First-principles data

| crystal | space group | system | method | remark | surface energy [J/m²] |
|---|---|---|---|---|---|
| IrCuS₂ | R3̄m | (112̄0)-oriented surface, 3.6 Å thick film | HSE12s | doubtful: it includes the strain energy of another functional's geometry | 1.08 |
| AgAlS2 | Pna21 | (010) surface, 7.9 Å film | r2SCAN | - | 0.53 |
| Au₅Ti₃ | P4/mmm | (110)-oriented surface, 4.8 Å thick film | HSE06 | doubtful: it includes the strain energy of another functional's geometry | 1.15 |
| FeZr₃ | P4/mmm | (110)-oriented surface, 4.5 Å thick film | HSE06 | doubtful: it includes the strain energy of another functional's geometry | 1.48 |